Computed values

Task: estimate the r²SCAN result for ScCu4Si2 [P42/mnm].
Answer: superconducting temperature at other mu star (0.10) 0.26 K and superconducting temperature at other mu star (0.16) 0.00 K

Task: estimate the r²SCAN result for La6MgSn2S14 [P3].
Answer: strongest Raman line 343 cm-1, strongest Raman line percent of area 20, strongest Raman line efficiency 850 ×10⁻⁹ per cm per sr, total Raman efficiency 4200 ×10⁻⁹ per cm per sr and mean electronic permittivity 6.45